Simulation summary

[HSE06 ΔSCF on r2SCAN+rVV10 geometries] clean (100) surface of MgO, surface Mg atom (bonded to 5 O, and to N of the adsorbate; 0.1 Å above the adsorbate-free surface's top heavy atom; one of 3 alike) beside intact adsorbed Zr(NEtMe)4, coverage 0.71 × 10¹⁴ cm⁻² (remark: its lab check passed, but had no case like this; its calibration, in a metal, may not carry over): Mg 2p3/2 XPS peak position on a binding-energy scale zeroed at the adsorbate-free surface's vacuum level and calibrated with one measured line = 53.64 eV